We ran r2SCAN+rVV10 on the reaction P(SiH3)3(g) → P(SiH3)2* + SiH3* (dissociative adsorption; P(SiH3)2 goes to the Ge adatom and SiH3 to the Ge rest atom) at an adatom and the nearest rest atom (bare Ge and bare Ge) on clean Ge(111)-(2×2) adatom reconstruction (1.66 nm² surface cell) and found that its P-Ge internuclear distance across the new bond in the optimized product structure is 2.34 angstrom and its Si-Ge internuclear distance across the new bond in the optimized product structure is 2.38 angstrom.